third transition state in the aqueous cleavage of the W-N bond of WO2(OH)-NHWO2OH (a cluster model of the oxidised surface of a nitride of W) by HO2⁻ (keeping its O-O bond), 3 further explicit waters, etchant at 1 mol/L, a path on which the metal first binds the new group; at this point: H transfer by ωB97M-V/SMD//B3LYP-D4 => W–N(leaving group) Wiberg bond index 0.43, intrinsic atomic orbital partial charge on the central tungsten atom 2.05 e, leaving N atom charge (IAO) -0.95 e